Calculated properties

| Formula | Space group | Functional | Remark | Hole effective mass mh* harmonically averaged over directions [m_e] |
|---|---|---|---|---|
| Sc2AlGaO6 | R3 | LAK | doubtful | 1.162 |